Simulation summary

- BN (F-43m, cubic), N antisite on the B site (N_B), charge -1, spin 1/2, about Cs symmetry, nucleus: B with 4 N at 1.55 to 1.61 Å, 3.11 Å from the atom with the most spin, mean of 2 alike: PBEsol on HSE06 geometries isotropic ¹¹B hyperfine coupling a 5.49 MHz, axial ¹¹B hyperfine coupling b (A∥ = a + 2b) 1.40 MHz, quadrupole coupling eQVzz/h of ¹¹B 0.51 MHz, net spin on the atom (in its Voronoi cell) 0.005 electrons